Calculations on ZrTi2Ga4 (101) in I4/mmm (slab: large) with RPBE yield an energy of fluorine adsorption with the revised Perdew–Burke–Ernzerhof (RPBE) functional of -1.577 eV.

Calculations on Ta5Nb2W5 in C2/m (slab: large) with RPBE yield an energy of fluorine adsorption with the revised Perdew–Burke–Ernzerhof (RPBE) functional of -1.448 eV.

With RPBE, we obtain for Zr6C5O in C2/m (slab: large) an energy of fluorine adsorption with the revised Perdew–Burke–Ernzerhof (RPBE) functional of -1.477 eV.

Calculations on TiWB2 (111) in Amm2 (slab: large) with RPBE yield an energy of fluorine adsorption with the revised Perdew–Burke–Ernzerhof (RPBE) functional of -1.343 eV.

Calculations on the (121) surface of HfTiRe in Imma (slab: large) with RPBE yield an energy of fluorine adsorption with the revised Perdew–Burke–Ernzerhof (RPBE) functional of -2.605 eV.